Calculated properties

At the r2SCAN+rVV10 level, the band of the Si-O stretch of OH bonded to Si (mixed with the motion of the slab's own bonds; bend of OH bonded to Si; the 2nd highest in wavenumber of 3 such; 2 modes per cell) at the reacting site after the step O-H* + HfCl4 → O-HfCl3* + HCl on alpha-quartz SiO2(10-10) carrying 7.6 vicinal silanols per square nanometre (cell area 1.3 nm²) (remark: the product may have lower forms; less sure, as it couples to atoms that were held) shows a share of the named motion in the band of 54 %.